Q: What does PBEsol give for tetragonal KRbRuO<sub>2</sub>Cl<sub>4</sub> (No. 119) (remark: doubtful: the cell and its end members may not have kept one structure)?
A: The ΔE<sub>mix</sub> vs. I4/mmm Rb<sub>2</sub>RuO<sub>2</sub>Cl<sub>4</sub> and I4/mmm K<sub>2</sub>RuO<sub>2</sub>Cl<sub>4</sub> is 2.167 meV atom⁻¹.